| crystal | space group | experiment | theory | result |
|---|---|---|---|---|
| BaGa2GeSe6 | P1 | BaGa2GeSe6 (trigonal, R3): band gap 2.22 eV | an optimally tuned hybrid with spin-orbit coupling | computed band gap 3.13 eV |
| B4CoTh | P4/mmm | - | r2SCAN | net magnetic moment 0.00 μB/atom |